Within r2SCAN+rVV10, KLaTe2(0001) (R-3m) on Nb2O5(100) (C2/c) is found to have a work per unit area to separate the interface into two free surfaces of 0.28 J/m², a minimum interfacial distance of 2.70 Å and an interface dipole potential step ΔV of -1.88 eV. the interface between Ba(110) and B-ended ReB2(0001) (rhenium diboride type) was studied in r2SCAN+rVV10, where its reversible work per unit area to separate the interface into two free surfaces equals 2.17 J/m², its work of adhesion (limited to the metal's work of cohesion) equals 0.80 J/m², its contact angle θ equals 0 degrees and its equilibrium interfacial distance d0 equals 2.39 Å. Cr(111) (Im-3m) on La2O2S(0001) (P-3m1) was studied in r2SCAN+rVV10 (remark: this method failed a lab check: work of separation), where its work per unit area to separate the interface into two free surfaces equals 2.50 J/m². Bi(0001) on Ta-ended TaN(0001) (tungsten carbide structure) was studied in r2SCAN+rVV10, where its reversible work per unit area to separate the interface into two free surfaces equals 1.71 J/m², its work of adhesion (limited to the metal's work of cohesion) equals 0.62 J/m², its contact angle θ equals 0 degrees and its equilibrium interfacial distance d0 equals 2.59 Å. Within r2SCAN+rVV10, the interface between W(110) and Mo2N(101) (anti-anatase type) is found to have a reversible work per unit area to separate the interface into two free surfaces of 4.76 J/m², a work of adhesion (limited to the metal's work of cohesion) of 4.76 J/m², a contact angle θ of 77 degrees and an equilibrium interfacial distance d0 of 1.39 Å. Within r2SCAN+rVV10, ZrO2(111) (Fm-3m) on SrMg2N2(0001) (P-3m1) is found to have a work per unit area to separate the interface into two free surfaces of 1.79 J/m², a minimum interfacial distance of 1.96 Å and an interface dipole potential step ΔV of 1.05 eV. Within r2SCAN+rVV10, TaSb2(001) (C2/m) on ZnSe(100) (F-43m) (remark: this method failed a lab check: work of separation) is found to have a work per unit area to separate the interface into two free surfaces of 1.22 J/m². MoTe2(0001) (P6_3/mmc) on Li2O(111) (Fm-3m) was studied in r2SCAN+rVV10, where its work per unit area to separate the interface into two free surfaces equals 0.31 J/m², its minimum interfacial distance equals 3.00 Å and its interface dipole potential step ΔV equals 0.53 eV. YMg(111) (Pm-3m) on CoSn(0001) (P6/mmm) was studied in r2SCAN+rVV10, where its work per unit area to separate the interface into two free surfaces equals 3.52 J/m², its minimum interfacial distance equals 2.77 Å and its contact potential difference equals -1.95 eV. GaN(100) (F-43m) on ZnIn2Te4(100) (I-4) was studied in r2SCAN+rVV10, where its work per unit area to separate the interface into two free surfaces equals 1.67 J/m², its minimum interfacial distance equals 1.83 Å and its interface dipole potential step ΔV equals 0.50 eV. C2/m Lu2Si2O7(110) on P63/mmc WS2(0001) was studied in r2SCAN+rVV10, where its work per unit area to separate the interface into two free surfaces equals 0.33 J/m², its minimum interfacial distance equals 2.84 Å and its interface dipole potential step ΔV equals 0.24 eV. the interface between In(101) and YVO4(110) (zircon type) was studied in r2SCAN+rVV10 (remark: this method failed a lab check: a work of adhesion's change between two substrates), where its reversible work per unit area to separate the interface into two free surfaces equals 0.44 J/m², its work of adhesion (limited to the metal's work of cohesion) equals 0.44 J/m² and its contact angle θ equals 99 degrees.